Simulation summary

r²SCAN run on U2WC3 in P63/mmc finished: formation energy from the elements = -0.23 eV per atom
r²SCAN run on TiVO4 in Pca21 (remark: the magnetic order is undecided) finished: maximum on-site magnetic moment = 0.87 μB, saturation magnetization = 0.22 T, magnitude of the spin polarisation P at the Fermi energy = 100 %, energy change from FM to the most stable non-FM ordering = 0.0 meV per magnetic atom
r2SCAN+rVV10 run on AsOBr3 in Pnma finished: density = 3.89 g cm⁻³, formation energy ΔE_cp relative to the most competing phases = 93 meV/atom, atomization energy per atom = 2.56 eV per atom
HSE run on kesterite CZTSe in I-4 finished: net magnetization = 0.00 μ_B/atom
r²SCAN run on YMgGe in P-62m finished: formation energy from the elements = -0.68 eV per atom
r2SCAN+rVV10 run on TlF2 in P21/c finished: formation energy from the elements = -2.02 eV per atom
r²SCAN run on ScCo2B2 in I4/mmm finished: net magnetization = 0.00 μ_B/atom
HSE run on ordered IrSeBr0.5Cl0.5 in Pmm2 finished: calculated minimum direct energy gap = 0.69 eV
r²SCAN run on LiGdO2 in Cmc21 finished: net magnetization = 0.00 μ_B/atom
LDA against the same mixture run on LiSnF3 in R3m, compare: mixture finished: ΔE_LDA vs. competing-phase mixture = 10 meV/atom
r²SCAN run on CaCu3V4O12 in Im-3 finished: ħω_p (minimum over directions) = 2.03 eV, largest plasma energy ħω_p along any direction = 2.03 eV, rms group velocity of electrons at the Fermi energy = 2.26 10⁵ m/s, product of bulk resistivity and electron mean free path = 30.9 10⁻¹⁶ Ω m², product of bulk resistivity and mean free path along the most favourable axis = 30.9 10⁻¹⁶ Ω m², resistivity × electron MFP, worst axis = 30.9 10⁻¹⁶ Ω m²
PBEsol's bands and phonons, by Fröhlich's formula run on zinc-blende CdTe in F-43m finished: Fröhlich parameter max(α_e, α_h) = 0.5
HSE run on BaH2 in P63/mmc finished: calculated bandgap energy = 2.72 eV
r2SCAN+rVV10 run on ordered AgI0.5Cl0.5 in R-3m finished: atomic volume = 24.3 Å3/atom
r²SCAN run on hexagonal lithium borohydride in P63mc finished: density = 0.66 g cm⁻³, formation energy ΔE_cp relative to the most competing phases = 35 meV/atom, atomization energy per atom = 3.19 eV per atom [expt.: LiBH4 (orthorhombic, Pnma): density 0.66 g/cm³]
r²SCAN run on Sr3NiScO6 in R-3c (remark: the magnetic order is undecided) finished: maximum on-site magnetic moment = 0.94 μB, saturation magnetization = 0.08 T, magnitude of the spin polarisation P at the Fermi energy = 100 %